{"formula": "Al5Pd2Sr (1 0 0) surface", "sg": "Immm", "case": "Al5Pd2Sr-terminated, with Al5Pd2Sr beneath", "xc": "r2SCAN", "work function [eV]": 4.00}
{"formula": "IrMn5 (0 0 1) surface", "sg": "Cmmm", "case": "Mn2Ir-terminated, with 3 Mn beneath", "xc": "r2SCAN", "work function [eV]": 4.30}
{"formula": "A15 GaNb3 (1 1 0) surface", "sg": "Pm-3n", "case": "terminated by half a layer of Ga, with Nb beneath", "xc": "r2SCAN", "work function [eV]": 4.34}
{"formula": "B2 AlPd (1 1 1) surface", "case": "Pd-terminated, with Al beneath", "xc": "r2SCAN", "work function [eV]": 4.46}
{"formula": "B2Co9Si4 (0 0 1) surface", "sg": "I-42m", "case": "terminated by 2 Si, with 8 Co beneath", "xc": "r2SCAN", "work function [eV]": 4.74}
{"formula": "cubic NbO3Sr (1 0 0) surface", "case": "NbO2-terminated, with SrO beneath", "xc": "r2SCAN", "work function [eV]": 1.98}
{"formula": "CoFeSi2Y2 (0 0 1) surface", "sg": "P-4m2", "case": "Y-terminated, with Si beneath", "xc": "r2SCAN", "work function [eV]": 2.51}
{"formula": "NiIrF6", "sg": "P-31c", "case": "(0001) surface, ending in Ni over 3 F", "xc": "r2SCAN", "work function [eV]": 7.78}
{"formula": "BSc5Se4 (0 0 1) surface", "sg": "I4/m", "case": "BSc5Se4-terminated, with BSc5Se4 beneath", "xc": "r2SCAN", "work function [eV]": 3.15}
{"formula": "BCa2Pt6 (1 0 0) surface", "sg": "Fm-3m", "case": "Pt4B-terminated, with Ca2Pt2 beneath", "xc": "r2SCAN", "work function [eV]": 5.52}
{"formula": "Hf2VFe3", "sg": "R-3m", "case": "(01-12) surface, ending in VFe over Hf", "xc": "r2SCAN", "work function [eV]": 3.98}
{"formula": "Y3Mg3Ir2Ag", "sg": "P-62m", "case": "(11-20) surface, ending in half a plane of Mg over 2 Mg", "xc": "r2SCAN", "work function [eV]": 3.36}
{"formula": "In2IrLa (0 1 0) surface", "sg": "Cmcm", "case": "La-terminated, with 2 In beneath", "xc": "r2SCAN", "work function [eV]": 3.12}
{"formula": "In4IrLa (0 1 0) surface", "sg": "Cmcm", "case": "In-terminated, with La beneath", "xc": "r2SCAN", "work function [eV]": 4.03}
{"formula": "C3Cr2Hf2 (0 0 1) surface", "sg": "C2/m", "case": "Cr-terminated, with C beneath", "xc": "r2SCAN", "work function [eV]": 3.91}
{"formula": "skutterudite Fe4PrSb12 (1 0 0) surface", "case": "terminated by 4 Sb, with 4 Fe beneath", "xc": "r2SCAN", "work function [eV]": 4.68}
{"formula": "MnNi4 (1 1 0) surface", "sg": "I4/m", "case": "terminated by half a layer of Ni, with Mn beneath", "xc": "r2SCAN", "work function [eV]": 4.06}
{"formula": "Cu2EuSn2 (1 0 0) surface", "sg": "C2/m", "case": "Eu-terminated, with Sn beneath", "xc": "r2SCAN", "work function [eV]": 2.43}
{"formula": "BaCu2As2", "sg": "I4/mmm", "case": "(101) surface, ending in As over Cu", "xc": "r2SCAN", "work function [eV]": 4.47}
{"formula": "AlCLa3 (1 1 0) surface", "sg": "Pm-3m", "case": "terminated by half a layer of La, with LaAlC beneath", "xc": "r2SCAN", "work function [eV]": 2.06}
{"formula": "N4TiW3 (1 0 0) surface", "sg": "Pm-3m", "case": "TiWN2-terminated, with W2N2 beneath", "xc": "r2SCAN", "work function [eV]": 3.58}
{"formula": "InLi2Pt (1 0 0) surface", "sg": "F-43m", "case": "LiIn-terminated, with LiPt beneath", "xc": "r2SCAN", "work function [eV]": 3.48}
{"formula": "CoNi3Si4 (1 0 0) surface", "sg": "P21/m", "case": "Si-terminated, with CoNi beneath", "xc": "r2SCAN", "work function [eV]": 4.93}
{"formula": "GeLa4Sb2Se (1 0 -1) surface", "sg": "P2/m", "case": "La-terminated, with SbSe beneath", "xc": "r2SCAN+rVV10", "work function [eV]": 3.24}